Computed values

crystal & space group & case & theory & work function φ [eV] \\
\hline
MoTiHf2Si2 & No. 11 & (100) slab, 13.8 Å thin film & TASK & 2.73 \\
Ru3W & No. 139 & (100) slab, 7.6 Å thin film & DFT (r2SCAN) & 4.65 \\
BiZrHf & No. 107 & (110) slab, 5.3 Å thin film & hybrid DFT (HSE06) & 3.92 \\
ZnHf5 & No. 65 & (010) slab, 12.9 Å thin film & DFT (r2SCAN) & 3.87 \\
Al4Co5Cr & No. 123 & (110) slab, 4.0 Å thin film & DFT-PBEsol & 4.83 \\
ScNi2Ge2 & I4/mmm & (100) surface, 5.8 Å film & r2SCAN+rVV10 & 4.44 \\
Mo2Hf2C3 & No. 12 & (110) slab, 9.0 Å thin film & vdW-DF3-opt2 & 3.39 \\
SnCu2Sc2 & No. 65 & (110) slab, 7.9 Å thin film & r2SCAN+SOC & 3.29 \\
WCoP2 & No. 194 & (11-20) slab, 4.9 Å thin film & N12 & 4.54 \\
MoTaSe4 & - & point defect Sb(Se) (next to 3 Ta) in a sheet, 1/24 substitution & DFT (r2SCAN) & 5.37 \\
Ga2CuAu4 & No. 55 & (110) slab, 10.9 Å thin film & DFT-PBEsol & 4.84 \\
Ni4InSn6 & I-42m & (001) surface, 14.1 Å film & DFT-PBEsol & 4.51 \\